First-principles data

When an O atom (neighbours Ga at 1.90 Å (which has 4 O), Ga at 1.97 Å (5 O), Zn at 2.01 Å (4 O), Zn at 2.12 Å (5 O)) in amorphous Ga-Zn-O with Ga:Zn = 1:1 (1 eV broadening applied, energies calibrated with the experimental ZnO peak, for defect-free quenched realization 2 after reorganising to a lower-energy structure) is calculated with LAK with a full core hole on r2SCAN geometries (remark: such values missed their lab check; a learned potential made the glass), the onset of the O K-edge absorption (where the cross-section reaches 0.25 Mb) is 532.78 eV, the centroid of the O K-edge absorption (over 528 to 548 eV) is 538.61 eV, the peak energy of the O K-edge absorption (1st of 3 peaks) is 535.0 eV, the peak energy of the O K-edge absorption (2nd of 3 peaks) is 537.6 eV and the peak energy of the O K-edge absorption (3rd of 3 peaks) is 544.6 eV.
We ran r2SCAN ΔSCF on In incorporated on the Cd sublattice complexed with the H interstitial in zinc-blende CdTe (charge 0, atom: Te with 3 Cd at 2.81 Å and 1 In at 3.57 Å, 2.5 Å from the defect) (remark: such values missed their lab check, which had only other elements) and found that its core-level Te 3d binding-energy shift (relative to the perfect crystal) is -0.28 eV, its initial-state part of the Te 3d shift (relative to the perfect crystal) is -0.25 eV and its final-state (screening) part of the Te 3d shift (relative to the perfect crystal) is -0.03 eV.
When Ga at the coincidence interface of Cu(111) with Si-terminated 3C-SiC(111) (one solute atom per 0.72 nm², matched at 13:9 surface cells, rotated by 13.9°, SiC strained by -1.4% and -1.4%) is calculated with PBEsol (remark: the same calculation in r2SCAN missed its lab check; an idealized interface, with no sites tried inside the SiC; the conductor would break within itself first; includes a transfer of charge that parted faces wouldn't have), the Rice-Wang change in the work of separation per solute atom (negative if embrittling) (solute on the SiC fracture surface) is -1.30 eV.
When vanadium (V, which isn't a vacancy) on Mg's site in Mg3CdTe4 in P-43m (an ordered alloy) is calculated with HSE06 (remark: this method missed its lab check on levels), the zero phonon line (electron capture at charge +1) is 1.79 eV, the relaxation energy (electron capture at charge +1) is 0.35 eV, the mean phonon energy (electron capture at charge +1) is 21 meV, the lower bound on the Huang Rhys factor (electron capture at charge +1) is 16.6, the classical barrier to nonradiative capture (electron capture at charge +1) is 1.52 eV and the emission peak if radiative (electron capture at charge +1) is 1.45 eV.
We ran PBEsol on r2SCAN geometries on Be incorporated on the Al sublattice in Ta₂AlC in P6₃/mmc, #194 (remark: not checked against measurements) and found that its solution energy (against bulk Be and bulk Al) is 1.08 eV.
We ran HSE06 on Mg incorporated on the Zn sublattice complexed with W incorporated on the In sublattice in InGaZnO₄ in P2/m, #10 (Ga and Zn ordered in rows, charge +1, spin 1, on the In site with 6 O at a mean 2.19 Å, about C1 symmetry, nucleus: In with 6 O at 2.14 to 2.24 Å, 3.34 Å from the atom with the most spin, mean of 2 alike) (remark: sensitive to the k-mesh; the isotropic part lacks core polarization) and found that its isotropic ¹¹⁵In hyperfine coupling a is 236 MHz and its axial ¹¹⁵In hyperfine coupling b (A∥ = a + 2b) is 2.65 MHz.
We ran rev-vdW-DF2 on the reaction Mo(CH2CHCH2)Cp(CO)2* → Mo(cyclo[CCHCHCHCH])(CH2CHCH2)(CO)2* + H* on Mo(111) and found that its net Bader charge on the adsorbate in the transition state is -3.03 e.
We ran r²SCAN on VAl3 in I4/mmm (D022 structure, in tension along [001], other stresses relaxed) (remark: run without spin, though a magnetic state lies lower at the highest stress; past the first instability in r2SCAN) and found that its true tensile stress (at 17.5% tensile strain) is 30.1 GPa, its true tensile stress (at 20% tensile strain) is 31.6 GPa, its true tensile stress (at 22.5% tensile strain) is 32.5 GPa, its true tensile stress (at 25% tensile strain) is 32.9 GPa, its true tensile stress (at 27.5% tensile strain) is 32.8 GPa and its true tensile stress (at 30% tensile strain) is 32.2 GPa.
When Mg incorporated on the Zn sublattice complexed with an O vacancy in wurtzite ZnO in P6₃mc, #186 (net magnetization 1 μB (q = +1), 0 μB (q = 0)) is calculated with HISS (remark: one charge is never the lowest (negative U); the pair isn't bound at some charges; such values missed their lab check), the vertical emission energy if radiative (electron capture at charge +1) is 0.10 eV, the vertical photoionization energy (electron release from charge 0) is 2.60 eV, the vertical emission energy if radiative (hole capture at charge 0) is 0.86 eV and the vertical photoionization energy (hole release from charge +1) is 3.36 eV.
We ran transition-state theory on RPBE//r2SCAN+rVV10 on the etch step *RuO2Cl + *Cl → RuO2Cl2(g) (the Ru is an adatom, and takes Cl from the terrace) on Ru(10-10) with 6.5 Cl per nm² on its terrace (0.92 nm² cell) (remark: not checked against measurements; a higher saddle may lie on the way; its electronic state is in doubt; r2SCAN+rVV10's magnetism here may be an artefact; the products lie above the transition state; the saddle may be that of another motion) and found that its log10 of the rate constant of crossing the barrier in s⁻¹ (25 °C) is -3.5, its log10 of the rate constant of crossing the barrier in s⁻¹ (250 °C) is 3.4 and its log10 of the rate constant of crossing the barrier in s⁻¹ (600 °C) is 7.1.
When a Ga atom (bonded to 4 O; 3.55 Å from the defect) at an O vacancy (charge 0; the missing O was bonded to 1 In, 2 Ga and 1 Zn; nearest metals In at 1.6 Å, Ga at 1.6 Å, Ga at 2.7 Å, Zn at 3.1 Å and Ga at 3.2 Å) in a-InGaZnO (In:Ga:Zn = 3:2:1) is calculated with r²SCAN (remark: not checked against measurements; a learned potential made the glass; the structure isn't a minimum in HSE06; with the core hole its sign may differ), the initial-state Ga 1s binding-energy shift (relative to its element's mean in the defect-free film) is -0.10 eV and the initial-state Ga 1s binding-energy shift (relative to the same atom without the defect) is -0.01 eV.
We ran LAK ΔSCF on r2SCAN geometries on an N atom (bonded to 5 Ti at 2.01 to 2.11 Å; 2.2 Å from the defect's centre; 2.0 Å into the electrode from the electrode's outer plane) at a Ti vacancy (4.2 Å into the electrode from the electrode's outer plane) in a stack of HfO₂ (monoclinic, (010) orientation) between TiN(001) electrode layers (remark: atoms' shifts narrowly missed their lab check; one small model of the interface; the stack has a lower, rebuilt form) and found that its core-level N 1s binding energy (from the Fermi level, calibrated to one measured line) is 396.54 eV and its core-level N 1s binding-energy shift (relative to the mean line inside the electrode without the defect) is -0.43 eV.
When the oxidation by aqueous H₂SO₅ of the Si-Si bond at a (100)-like SiHF-Si edge site of the H-terminated Si10 cage model of silicon (3 additional explicit water molecules, 1 M preassociated etchant, stepwise oxidation) is calculated with ωB97M-V/C-PCM//B3LYP-D4 (remark: this method missed its lab check; the change with temperature is unreliable), the log10 of the Eyring rate per bond in s⁻¹ (80 °C, 1 mol/L of preassociated etchant) is -5.6 and the log10 of the Eyring rate per bond in s⁻¹ (130 °C, 1 mol/L of preassociated etchant) is -4.6.
We ran PBEsol on HSE06 geometries on Hf incorporated on the Si sublattice complexed with Sn incorporated on the Si sublattice in quartz (SiO₂) in P3₂21, #154 (charge -1, spin 1/2, about C1 symmetry, nucleus: Si with 4 O at 1.59 to 1.64 Å, 3.03 Å from the atom with the most spin) (remark: a lower, rearranged state exists) and found that its net spin on the atom (in its Voronoi cell) is 0.005 electrons.
When the removal of one surface atom as CoO(g) on Si–Co–Si-terminated CoSi₂(111) dosed from the pristine state to 16.4 adsorbed O per nm² (surface unit cell of 1.10 nm²) is calculated with r2SCAN+rVV10 (remark: not checked against measurements; a rebuilt layer, which a real surface needn't reach; an upper bound; r2SCAN+rVV10's magnetism here may be an artefact; the slab may be too thin), the removal energy (at the easiest site found, with any ligands taken from the surface) is 8.99 eV.
We ran detailed balance with unit sticking on r2SCAN+rVV10//rev-vdW-DF2 on AlHI2 adsorbed on Al-terminated Ni2Al3(10-11) (remark: the same calculation in rev-vdW-DF2 missed its lab check on binding energies) and found that its log10 of the desorption rate constant in s⁻¹ (200 °C) is -12.1, its log10 of the desorption rate constant in s⁻¹ (300 °C) is -7.0 and its log10 of the desorption rate constant in s⁻¹ (400 °C) is -3.5.